DFT results

Within r2SCAN+rVV10, PH$_{3}$ on C-type (bixbyite) In$_{2}$O$_{3}$(111) after fluorination to 10.1 F per square nanometre (molecular adsorption, coverage 0.56 nm⁻²) (remark: electrons probably enter the slab's conduction band, so it's sensitive to the cell and method; a lower structure may have been missed; one of several forms of this termination) is found to have a closest bonding distance of adsorbate P to surface O of 1.57 Å and a largest change in P-H bond length on adsorption of -0.025 Å.